According to MACE-MPA-0+D3(BJ) (machine-learned potential), the (001) surface of LiBeAs (P4/nmm, #129) (slab thickness = 6.1 Å) has a γ_surf of 0.70 J m⁻².
According to GGA-PBE, the (11-20) surface of Hf₂CN (R-3m, #166) (slab thickness = 6.4 Å) (remark: doubtful: it includes the strain energy of another functional's geometry) has a γ_surf of 3.34 J m⁻².
According to GGA-PBEsol, the (100) surface of MnFeGe₂ (P2₁, #4) (slab thickness = 4.6 Å) has a γ_surf of 1.50 J m⁻².
At the GGA-PBEsol level, the (010) surface of Si2P2O (Cmc21) (12.7 Å film) (remark: doubtful: it includes the strain energy of another functional's geometry) shows a γ_surf of 0.82 J m⁻².
At the EAM (force field) level, the (0001) surface of dhcp Co (P63/mmc) (9.9 Å film) shows a γ_surf of 2.31 J m⁻². Measurements on Co (phase not stated) find a mean surface energy of 1.95 J/m² (at melting point).
At the GGA-PBE level, the (110) surface of cubic InN (slab thickness = 8.9 Å) shows a γ_surf of 1.27 J m⁻².
According to GGA-PBEsol, the (100) surface of W3Mo2 (C2/m) (19.5 Å film) (remark: doubtful: it includes the strain energy of another functional's geometry) has a γ_surf of 3.68 J m⁻².
According to SevenNet-0 (machine-learned potential), the (010) surface of GeSi₂N₄ (P2₁/m, #11) (slab thickness = 6.0 Å) has a γ_surf of 2.31 J m⁻².